Computed values

* YTe5 (Cmcm), (041) surface: r2SCAN+D4 surface energy 0.17 J m-2
* Sc3Te2Se2 (C2/m): the Boltzmann equation for a metal (on r2SCAN's electron-phonon coupling, with PBEsol's spin-orbit correction) r2SCAN electron mean free path at 300 K, including any spin-orbit correction 8.0 nm, intrinsic (phonon-limited) resistivity ρ_e-ph at T = 300 K (r²SCAN plus SOC correction, if any) 39.70 μΩ cm, electrical resistivity of a square nanowire 8 nm wide at 300 K (r2SCAN, with any SOC correction) 52.9 μΩ cm, Drude momentum relaxation time of electrons at 300 K in r2SCAN, with any spin-orbit coupling correction included 15.0 fs, ratio of the largest to the smallest principal resistivity 1.80, phonon-limited resistivity along the most conductive direction at 300 K 30.85 μΩ cm
* Mg2Sn3O8 (P63mc): r2SCAN bulk elastic modulus 132 GPa
* Li2Ca2Cu15 (R-3m), start: PBEsol: G0W0 from PBEsol Z(E_F) from PBEsol-based G0W0 0.7, Fermi-level band narrowing in one-shot GW starting from PBEsol -2 %, PBEsol+G0W0 occupied QP bandwidth 8.52 eV